Calculated properties

In vacancy near the interface of HfO2 on In-terminated InAs(001), 0.2 Å into the InAs from interface 2, the lower cation-terminated (001) face of InAs against HfO2, at a site bonded to 2 As + 3 O by HISS (remark: one site in one model; includes a wider rearrangement of the stack; the defect moves or rebonds away from this site; not converged with the cell's size; the same calculation in HSE06 missed its lab check) -> effective correlation energy U (charge -2) 0.04 eV
C substituting for Si close to the interface of SiO2 with the polar 4H-SiC surfaces, 5.2 Å into the amorphous SiO2 from interface 2, the C face, (000-1), of 4H-SiC against SiO2, at a site bonded to 4 O by HSE06 (remark: one site in one model; this method missed its lab check) -> effective correlation energy U (charge 0) 5.67 eV
V_Al near the SiO2/Al0.25Ga0.75N interface on the polar faces of Al0.25Ga0.75N, 5.9 Å into the Al0.25Ga0.75N from interface 1, the metal face, (0001), of Al0.25Ga0.75N against SiO2, at a site bonded to 4 N by HSE06 (remark: one site in one model; a broken-symmetry spin state; this method missed its lab check) -> effective correlation energy U (charge 0) 0.54 eV
near-interface oxygen interstitial in Al2O3/4H-SiC(0001), 5.0 Å into the 4H-SiC from interface 2, the C face, (000-1), of 4H-SiC against Al2O3, bonded to 1 C + 2 Si at charge +2, bonded to 3 Si at charge -2 by HISS (remark: one site in one model; the same calculation in HSE06 missed its lab check) -> effective correlation energy U (charge +1) 0.66 eV
O2 interstitial in amorphous Ga-Zn oxide with a cation ratio of Ga:Zn = 2:1, mean over sites beside voids by HISS (remark: a learned potential made the glass; not checked against measurements, and a related check on crystals missed) -> effective correlation energy U 0.15 eV
an As vacancy near the interface of Al2O3 on cation-terminated In0.5Ga0.5As(001), 2.0 Å into the In0.5Ga0.5As from interface 1, the upper cation-terminated (001) face of In0.5Ga0.5As against Al2O3, at a site bonded to 2 Ga + 2 In by TASK (remark: one site in one model; includes a wider rearrangement of the stack; not converged with the cell's size; the same calculation in HSE06 missed its lab check) -> effective correlation energy U (charge -2) -0.75 eV
an N vacancy near the interface of amorphous Al2O3 on amorphous Si3N4, 4.1 Å into the amorphous Si3N4 from interface 2, at a site bonded to 2 Si by HSE06 (remark: one site in one model; its rebonding leaves an atom further out short of a bond; this method missed its lab check) -> effective correlation energy U (charge +1) 2.89 eV
a Ga vacancy near the interface of Al2SiO5 on GaN(0001), 6.1 Å into the GaN from interface 1, the Ga face, (0001), of GaN against Al2SiO5, at a site bonded to 4 N by TASK (remark: one site in one model; a broken-symmetry spin state; the same calculation in HSE06 missed its lab check) -> effective correlation energy U (charge 0) 0.73 eV